Calculated properties

N-incorporated SiO2 on Si(001), Si atom (bonded to 1 H at 1.51 Å, 1 O at 1.64 Å and 2 Si at 2.34 Å; bonded to the added H; 1.3 Å into the Si from the interface) at a regular Si-Si bond with added 2 H (charge 0; 1.3 Å into the Si from the interface) in a stack
functional: HSE06
remark: one small model of the interface
IAO partial charge on Si in the ground state: 0.70 e